First-principles data

Q: What does r2SCAN meta-GGA give for a Ga atom (bonded to 4 O; 3.96 Å from the defect) at an O vacancy holding one H (charge -1; as H on metal; the missing O was bonded to 3 Ga; nearest metals Ga at 1.6 Å, Ga at 1.9 Å, Ga at 2.4 Å, Ga at 3.2 Å and Ga at 3.5 Å) in Ga₂O₃ with an amorphous structure (remark: not checked against measurements; a learned potential made the glass; metals trap two of the electrons, and in HSE06 such forms are almost never as stable as charge +1; without the cell's charged background, about 0.2 eV higher per unit of positive charge; with the core hole its sign may differ)?
A: The initial-state Ga 1s core-level shift (CLS) from the mean Ga binding energy in the defect-free film is -0.15 eV and the initial-state gallium 1s core-electron binding energy minus that of the same atom without the defect is -0.01 eV.

Task: estimate the ωB97M-V//ωB97X-D3(BJ) result for gaseous MoCp(allyl)(CO) (name: (allyl)(carbonyl)(cyclopentadienyl)molybdenum) (remark: a ground state's spin is unsure).
Answer: cation relaxation energy (E_relaxed − E_neutral geometry) -0.64 eV and energy of the relaxed anion relative to the anion at the neutral geometry -0.27 eV

Task: estimate the HSE06 hybrid DFT result for N on O's site with added H near the interface of amorphous Al2O3 on bixbyite In2O3(001) (7.2 Å into the bixbyite In2O3 from interface 1) (remark: one site in one model; the passivant doesn't stay bonded at the defect).
Answer: total spin magnetization in charge state +2 0.00 μB

Q: What does harmonic transition-state theory on r²SCAN+rVV10//rev-vdW-DF2 give for the surface reaction SiHN(C(CH₃)(NCH₃))(CH₃)(ads) → Me-amd(ads) + SiH(ads) on NiSi₂(111) (Si termination) (Me-amd: N,N'-dimethylacetamidinate) (remark: the same calculation in rev-vdW-DF2 missed its lab check on barriers; the barrier may be too low, as DFT didn't follow the whole path)?
A: The 200 °C forward rate constant, log10(k/s⁻¹) is 5.4, the 300 °C forward rate constant, log10(k/s⁻¹) is 6.9, the 400 °C forward rate constant, log10(k/s⁻¹) is 7.9 and the base-10 logarithm of the per-site reverse rate constant in s⁻¹ at 300 °C and unit coverages is 7.0.

Task: estimate the r²SCAN-D4//ωB97X-D3(BJ) result for the gas-phase ligand exchange SiH(CH3)3 + SiH2Cl2 → SiCl(CH3)3 + SiH3Cl (remark: not checked against measurements).
Answer: H(products) − H(reactants) at 298 K -20.4 kJ mol⁻¹

Q: What does rev-vdW-DF2 on r²SCAN+rVV10 geometries give for one N2 molecule on free-standing monolayer 1H-MoS2 with one S vacancy in the upper face (remark: r2SCAN+rVV10 missed its lab check on the few such cases measured; one such state, which may not be the lowest)?
A: The energy relative to the free gas (chemisorbed) is 0.291 eV.

Q: What does r²SCAN+rVV10//rev-vdW-DF2 give for the reaction TaCp(CO)4(g) + 2 SiH3N(CH3)2(g) → TaSi2(s) + 2 CH3NCH2(g) + 5/3 CH3CCH(g) + 4 CO(g) + 19/6 H2(g) (remark: this method missed its lab check, putting depositions too far uphill)?
A: The reaction energy from total electronic energies is 7.78 eV, the ΔG_rxn (200 °C, each gas at 1 bar) is 1.88 eV, the ΔG_rxn (300 °C, each gas at 1 bar) is 0.79 eV and the ΔG_rxn (400 °C, each gas at 1 bar) is -0.31 eV.

Q: What does optB88-vdW//rev-vdW-DF2 give for the H-transfer step from adsorbed CHCCHCHCCH to the Mo(111) surface, CHCCHCHCCH* → CHCCHCHCC* + H* (remark: not checked against measurements)?
A: The reaction energy with each species adsorbed separately is -0.26 eV.

Q: What does r²SCAN+SOC + Boltzmann transport with a constant relaxation time give for LuNi₄B [P6/mmm, hexagonal] (r2SCAN-relaxed structure) (remark: the same calculation in r2SCAN missed its lab check on Hall coefficients for a constant mean free path; a component's sign depends on the scattering that is assumed; so anisotropic that a polycrystal's value can lie far from the mean)?
A: The normal Hall coefficient at 295 K (low field along a, negative for n-type conduction) is 1.92 ×10⁻¹⁰ m³/C, the low-field ordinary Hall coefficient R_H at 295 K for B ∥ c is 2.40 ×10⁻¹⁰ m³/C and the orientation-averaged normal Hall coefficient at 295 K (low field, negative for n-type conduction) is 2.08 ×10⁻¹⁰ m³/C.

Task: estimate the r2SCAN meta-GGA result for an In atom (bonded to 6 O; to 5 O without the defect; 3.95 Å from the defect) at an O vacancy holding one H (charge +1; as H on metal; the missing O was bonded to 4 In; nearest metals In at 2.2 Å, In at 2.3 Å, In at 2.5 Å, In at 2.7 Å and Zn at 2.9 Å) in amorphous In-Zn oxide (In:Zn = 5:1) (remark: such values missed their lab check, which had only other elements; a learned potential made the glass).
Answer: ¹¹⁵In NQCC (C_Q) 252 MHz and η (EFG) 0.20

Task: estimate the PBEsol on rescaled r²SCAN geometries result for a free-standing 0.64 nm diameter [100] nanowire of PtSi [Pnma] (12 atoms per repeat, as Pt6Si6) (remark: partly reconstructed from the ideal cut).
Answer: broadened density of states at the Fermi level (E_F in the band gap) 0.0061 states/(eV atom)

Task: estimate the PBEsol ΔSCF on HSE06 geometries result for a Si atom (bonded to 4 Si at 2.36 to 2.47 Å; 1.9 Å from the defect's centre; 5.9 Å into the Si from the interface) at a Si vacancy (charge -1; spin moment 1 μB; 5.1 Å into the Si from the interface) in a stack of Si4O5N2 on Si(001) (remark: atoms' shifts narrowly missed their lab check; one small model of the interface; atoms move off their sites; the defect has rebonded away from its first site; the frozen core made Si's shifts 12% too large in test molecules).
Answer: initial-state contribution to the Si 2p core-level shift relative to the same atom without the defect 0.02 eV and final-state relaxation contribution to the Si 2p BE shift vs. the same atom with no defect -0.17 eV

Task: estimate the r2SCAN meta-GGA result for diffusion of the Ni self-interstitial along the Σ9 (221)[1-10] symmetric tilt grain boundary in CsCl-type NiAl (remark: not checked against measurements).
Answer: E_seg relative to the same defect in bulk NiAl (negative = bound) -4.02 eV

Q: What does PBEsol on HSE06 geometries give for the vacancy–tin complex (VIn–SnIn) in c-In₂O₃ (charge -1, spin 1/2, on the In site with 6 O at a mean 2.18 Å and the In site with 6 O at a mean 2.19 Å, about C1 symmetry, nucleus: In with 6 O at 2.16 to 2.20 Å, 2.2 Å from the atom with the most spin) (remark: this charge is never the stable one)?
A: The NQCC of ¹¹⁵In is 164 MHz and the site spin magnetisation (Voronoi-cell integration) is -0.004 electrons.

Q: What does transition-state theory on ωB97M-V//r²SCAN+rVV10 give for the reaction O-Hf(NEt2)3* → O-Hf(NHEt)(NEt2)2* + CH2=CH2 (alkene elimination; following O-H* + Hf(NEt2)4 → O-Hf(NEt2)3* + HNEt2; the grafted Hf is bonded to one O and one OH of the surface) on alpha-cristobalite SiO₂ (101) surface, single silanol coverage 4.9 /nm² (in-plane supercell area 1.63 nm²) (remark: not checked against measurements)?
A: The lg(k/s⁻¹), intermediate → TS, at 100 °C is -23.6, the lg(k/s⁻¹), intermediate → TS, at 200 °C is -15.8, the lg(k/s⁻¹), intermediate → TS, at 300 °C is -10.7 and the lg(k/s⁻¹), intermediate → TS, at 400 °C is -7.1.

Task: estimate the r²SCAN+rVV10 result for tetragonal (P42/nmc) ZrO2 with Si on 6.25% of the cation sites (clamped to the polar phase's (001) plane at -2% biaxial strain, in its own lowest orientation, one quasi-random Zr30Si2O64 cell) (remark: this method missed its lab check).
Answer: energy referenced to the polar Pca21 film -52.4 meV per formula unit

Task: estimate the ωB97M-V//ωB97X-D3(BJ) result for the gas-phase dissociation (CF3)2CHOH⁻ (rearranged) → (CF3)2COH + H⁻ (parent molecule: hexafluoroisopropanol) (remark: not checked against measurements).
Answer: dissociation energy (T = 0 K) 3.43 eV

Task: estimate the r2SCAN meta-GGA result for the intrinsic stacking fault on (111) in a random fcc Ag0.75Au0.25 alloy (without segregation) (remark: rough).
Answer: expansion normal to the fault plane 0.03 Å

Task: estimate the RPA@PBEsol//r²SCAN+rVV10 result for H₂S on GaN(0001) with 75% of top Ga sites capped by NH₂ and 25% by NH₃ (molecular adsorption, coverage 0.95 nm⁻²) (remark: not checked against measurements; the slab has an unscreened polarization field).
Answer: electronic adsorption energy ΔE_ads, exothermic negative -0.16 eV

Q: What does RPBE + transition-state theory with a kT/h prefactor give for a Si dangling bond bonded to two C atoms and one N atom near the interface between nitrided SiO₂ and 4H-SiC(11-20) (0.6 Å into the 4H-SiC from interface 1, total charge 0, reaction: Si-H + HF → Si-F + H2) (remark: one path at one site in one model; not checked against measurements)?
A: The log10 of the zero-point-energy-corrected forward reaction frequency in Hz (s⁻¹) at 125 °C is 0.5 and the log10 of the zero-point-energy-corrected forward reaction frequency in Hz (s⁻¹) at 400 °C is 5.8.

Q: What does r2SCAN meta-GGA give for an O atom (of a hydroxyl; neighbours Ga at 1.86 Å (which has 4 O), Ga at 2.18 Å (5 O); H at 0.990 Å; 0.99 Å from the defect) at interstitial H (charge -1; as a hydroxyl; nearest metals Ga at 2.5 Å, Ga at 2.6 Å, Ga at 2.6 Å, In at 2.9 Å and In at 2.9 Å) in a-In–Ga–Zn–O with cation ratio In:Ga:Zn = 2:3:1 (remark: such values missed their lab check; a learned potential made the glass; it may ionize in a larger cell; metals trap two of the electrons, and in HSE06 such forms are almost never as stable as charge +1)?
A: The nuclear quadrupole coupling constant C_Q of ¹⁷O is 5.00 MHz and the η (EFG) is 0.83.

Q: What does r²SCAN+rVV10 give for a C atom (bonded to 3 H and C; one of 3 alike) of intact adsorbed tBuNH2 on Ru(0001) surface with a 1/4 ML p(2×2) oxygen adlayer in hcp hollow sites (0.99 nm⁻² coverage)?
A: The bond distance R(C–H) is 1.09 Å, the carbon–carbon bond length is 1.52 Å and the height relative to the topmost heavy atom of the surface before adsorption is 2.4 Å.

Task: estimate the r²SCAN+rVV10 result for tetragonal P42/nmc Hf₀.₅Zr₀.₅O₂ co-doped with Al on 3.12% of cation sites and F on 1.56% of anion sites (no applied stress, one SQS realization with cell contents Zr₁₆Hf₁₅AlO₆₃F) (remark: not checked against measurements).
Answer: pseudocubic short-axis length 5.059 Å, intermediate-length cell edge in the pseudocubic setting 5.061 Å and long-axis lattice parameter of the pseudocubic cell 5.191 Å

Q: What does rev-vdW-DF2 give for H transfer to the surface (SiH₂Cl₂* → SiHCl₂* + H*) on the Si-terminated C54-TiSi₂(111) slab with a preadsorbed Si adlayer of 8.8 atoms nm⁻² (slab cell with a surface area of 1.36 nm²)?
A: The r(Si···H) of the scissile bond in the transition structure is 1.71 Å, the magnitude of the imaginary frequency at the transition state in the rigid-slab approximation is 268 cm^-1, the net atomic Bader charges summed over the adsorbate in the transition state is -0.35 e and the zero-point vibrational energy correction to the forward reaction barrier is -0.10 eV.

Q: What does ωB97X-D3(BJ) give for the reactant complex of the gas-phase protolysis Ir(EtCp)(cod) + HCl → Ir(cod)Cl + EtCpH (singlet; EtCpH: 1-ethylcyclopentadiene, cod: 1,5-cyclooctadiene)?
A: The r(H–C) for the bond made in the reaction is 2.79 Å and the H–C Mayer BO (bond made in the reaction) is 0.00.

Q: What does HSE06 on r²SCAN geometries give for a Zn atom (bonded to 4 O at 1.96 to 2.01 Å) in a-In–Ga–Zn–O with cation ratio In:Ga:Zn = 2:1:3 (non-defective cell, melt-quench realization 1) (remark: such values missed their lab check; a learned potential made the glass)?
A: The ⁶⁷Zn quadrupolar coupling constant C_Q is -11.0 MHz.

Q: What does rev-vdW-DF2 give for a van der Waals stack of two oppositely oriented PtSe₂ monolayers in the AbC AcB arrangement (biaxially strained by -2%, stacking written from the bottom layer up, anion sites capitalized) (remark: not checked against measurements)?
A: The absolute VBM position (referenced to the vacuum above) is -5.266 eV and the CBM vs. vacuum (top surface) is -4.665 eV.

Task: estimate the harmonic transition-state theory on r²SCAN+rVV10//rev-vdW-DF2 result for Al(N(CH₃)₂)2F* → Al(N(CH₃)₂)F* + N(CH₃)₂* on the Al-terminated Al₃Ta(110) surface (remark: the same calculation in rev-vdW-DF2 missed its lab check on barriers).
Answer: 200 °C forward rate constant, log10(k/s⁻¹) 2.0, 300 °C forward rate constant, log10(k/s⁻¹) 4.0, 400 °C forward rate constant, log10(k/s⁻¹) 5.4, base-10 logarithm of the per-site reverse rate constant in s⁻¹ at 300 °C and unit coverages 7.9 and log10 of the reactive uptake coefficient per gas-surface collision at T = 300 °C 0.0

Task: estimate the ωB97M-V//ωB97X-D3(BJ) result for gaseous GeH2 (name: germylene).
Answer: Ge 4p character of the excess-electron orbital in the relaxed anion 100 % and rms radius of the anion orbital holding the extra electron after geometry relaxation 2.0 Å

Q: What does LAK on r²SCAN geometries give for an O atom (bonded to 1 In and 4 Zn; to 2 In and 3 Zn without the defect; 2.77 Å from the defect) at interstitial H (charge -1; as H on metal; nearest metals In at 1.9 Å, In at 1.9 Å, In at 3.1 Å, Zn at 3.1 Å and Zn at 3.2 Å) in indium zinc oxide (amorphous, 1 In per 2 Zn) (remark: such values missed their lab check; a learned potential made the glass; usually not the lowest form at this charge)?
A: The nuclear quadrupole coupling constant C_Q of ¹⁷O is 2.93 MHz.

Q: What does DFT-LDA give for polar Pca2₁ HfO₂ containing Ca on 3.12% of cation sites together with compensating O-site vacancies on 1.56% of O sites (one Hf₃₁CaO₆₃ quasi-random supercell as a single-domain (111) film, equibiaxial strain of -2%, Voigt axes set with 1 on the long axis and 3 on the polarization vector counted from the fluorite structure) (remark: not checked against measurements)?
A: The elastic constant C11 is 450 GPa, the elastic constant C22 is 414 GPa, the elastic constant C33 is 394 GPa, the elastic constant C23 is 145 GPa, the elastic constant C13 is 155 GPa and the elastic constant C12 is 193 GPa.

Q: What does r2SCAN meta-GGA give for the H interstitial at the a-SiO₂/a-InGaZnO₄ interface, structural model 2 (0.4 Å inside a-SiO₂ from interface 2, coordinated by 1 O (q = +1) or 1 Zn (q = -1)) (remark: one site in one model; one charge is only metastable; the H stays a proton, with its electrons on the stack's own atoms; its depth differs with its charge; the same calculation in HSE06 missed its lab check)?
A: The (+1/0) charge transition level above the VBM of amorphous InGaZnO₄ is 3.64 eV.